ZnGaSnSb3 (Imm2, orthorhombic); AM05 (remark: doubtful); DOS near E_F (about ±0.4 eV): 0.107 states/eV per atom
Ti3NbN (Pm-3m, cubic); DFT-HSE06; DOS near E_F (about ±0.4 eV): 0.438 states/eV per atom